DFT results

amorphous In-Ga-Zn oxide (In:Ga:Zn = 3:2:1), O atom (bonded to 2 Ga and 2 Zn; 3.96 Å from the defect) at interstitial H (charge +1; as a hydroxyl; nearest metals In at 2.5 Å, Zn at 2.5 Å, Zn at 2.8 Å, In at 2.9 Å and In at 3.0 Å); LAK on r2SCAN geometries (remark: such values missed their lab check; a learned potential made the glass); nuclear quadrupole coupling constant C_Q of ¹⁷O: 3.05 MHz